DFT-r2SCAN predicts that Y₂CoRu (Fm-3m) has a modulus of rigidity (G) of 47 GPa and a Young's modulus of 121 GPa.
Experimentally, In2O3 (Ia-3) has an ionisation energy of 8.15 eV. DFT-r2SCAN predicts that the (100) surface of In2O3 (Pbcn) has a valence band maximum below the vacuum level of 5.97 eV.
DFT-r2SCAN gives ZnBeO2 (Pna21) a V/N of 9.0 Å³ per atom.
DFT-r2SCAN gives YTi3O6 (P-1) an enthalpy of formation of -3.29 eV/atom.
HSE06+D3 predicts that (NO2)7Pd(NO)(PF6)8 (Pm) has a calculated band gap of 3.10 eV.
DFT-PBEsol gives Y₁₇Zr₂₀N₄₀ (R-3m) a mass per unit volume of 6.28 g/cm^3, a signed distance to the hull of all other phases (positive above) of 51 meV per atom and an electronic DOS g(E_F) of 0.15 per eV per atom.
r2SCAN+rVV10 predicts that As₂P₂S₇ (P2₁/c) has a compression modulus of 12 GPa.
DFT-r2SCAN gives Co₃GaSn₂ (P6/mmm) a mass per unit volume of 8.23 g/cm^3, a signed distance to the hull of all other phases (positive above) of 75 meV per atom, a cohesive energy per atom of 3.91 eV/atom and an electronic DOS g(E_F) of 0.39 per eV per atom.
RPBE predicts that the (102) surface plane of Cu₆Sn₅ (C2/c) has a surface formation energy of 0.57 J/m2.
r2SCAN+rVV10 gives AgGa5Se8 (I-4) an enthalpy of formation of -0.64 eV/atom.
the study of adsorption in HSE06+D4 (starting from r2SCAN+rVV10's structures) predicts that the (110) surface plane of Ba₄ZrAs₄ (P4₂/nmc) has an E_ads(O) from HSE06+D4 of 0.13 eV, an E_ads(S) from HSE06+D4 of -0.95 eV and a difference in adsorption energies ΔE_ads(O) − ΔE_ads(S) from D4-corrected HSE06 of 1.08 eV.
DFT-HSE06 predicts that AlNbO3 (P21) has a calculated lowest direct bandgap of 2.66 eV and a calculated E_gap with SO coupling of 2.39 eV.
DFT-r2SCAN predicts that Ta₄Al₂C₃ (P-3m1) has a V/N of 13.4 Å³ per atom.
DFT-PBEsol gives YTa3C4 (R-3m) a compression modulus of 279 GPa.
DFT-r2SCAN predicts that the (10-11) surface of Hf7N (P63/mmc) has a surface formation energy of 2.08 J/m2.
DFT-r2SCAN gives La₂₃RuO₂₄(O₂)₁₂ (Pm) a calculated band gap of 1.52 eV.
DFT-r2SCAN predicts that ScGa₂Al (P4/mmm) has a V/N of 16.8 Å³ per atom.
DFT-r2SCAN predicts that Mo₁₆Ru₁₉Ir₁₈Zn₂₇ (Amm2) has an enthalpy of formation of -0.20 eV/atom.
DFT-r2SCAN predicts that W2MoGeSi5 (Fmm2) has a V/N of 13.7 Å³ per atom.
DFT-r2SCAN predicts that In₂GaAs₃ (P3m1) has an enthalpy of formation of -0.38 eV/atom.
DFT-r2SCAN gives Cr₂MnC₂ (Pnma) a total magnetic moment per atom of 0.00 μ_B/atom.
DFT-r2SCAN gives the (111) surface plane of ThNiGe₂ (Cmcm) (non-spin-polarized) a work function φ of 4.02 eV.
r2SCAN, against HSE06's band edges predicts that a substitutional P impurity at the S site (P_S) in ZnBeS₂ (Pca2₁) has a deepest defect level measured from the nearest band edge of 1.30 eV, an acceptor ionization energy ΔE_A from the valence band edge of 1.30 eV, a defect capture barrier E_b (classical) of 4.52 eV and an E_peak of the acceptor emission of 2.72 eV.
r2SCAN+rVV10 gives Bi₂O₂S (Pnnm) a compression modulus of 67 GPa.
DFT-HSE06 predicts that In₂₀Sn₃N₂₄ (P31m) has a calculated band gap of 0.45 eV.
DFT-PBEsol predicts that Sc₁₇Zr₁₈Mo (P312) has a total magnetic moment per atom of 0.00 μ_B/atom.
DFT-PBEsol predicts that Cu₆Ga₂Al (P-62m) has a V/N of 12.4 Å³ per atom.
DFT-r2SCAN gives La₄Os₁₂Ir₃As₄₉ (R3) a calculated band gap of 0.24 eV.
DFT-r2SCAN predicts that the (110) surface of La2W2O9 (P21/c) has a valence band maximum below the vacuum level of 6.33 eV.
DFT-HSE06 predicts that RbSm₃Hf₄Sb₂Te₂O₂₄ (P-3) (remark: 4f levels left out) has a calculated lowest direct bandgap of 5.10 eV.
DFT-r2SCAN predicts that RbNdO2 (R-3m) has an enthalpy of formation of -2.79 eV/atom.
DFT-r2SCAN gives Y₂NiSi₃ (Fddd) a modulus of rigidity (G) of 80 GPa and a Young's modulus of 194 GPa.